{"compound": "monoclinic zirconium(IV) oxide", "space_group": "P2_1/c", "system": "Nb_Zr defect, charge 0, spin 1/2, about C1 symmetry, nucleus: Nb with 7 O at 2.00 to 2.27 Å, part of the defect and with the most spin", "method": "PBEsol on HSE06 geometries", "remark": "transition-metal guests' couplings missed their lab check; much of the isotropic part may be the PAW potential's error; the PAW potential put a test molecule's isotropic part far off; the orbital term is left out, and may be large", "⁹³Nb isotropic hyperfine coupling constant [MHz]": -126}